Formula; Case; Theory; Remark; ΔE_vac relative to the adsorbate-free surface [eV]
hydroxyl-terminated alpha-Al2O3(0001) with 5.1 terminal and 5.1 bridging OH groups per square nanometer; intact adsorbed HfCl4, coverage 0.73 × 10¹⁴ cm⁻²; r2SCAN on r2SCAN+rVV10 geometries; a bond of the surface opens; 0.10